We ran the RPA on formation and cohesion (on r2SCAN's orbitals) on SrSbF5 (space group Pbcm) and found that its cohesive energy in the random-phase approximation is 4.30 eV atom⁻¹ and its ACFDT-RPA formation energy is -3.17 eV atom⁻¹.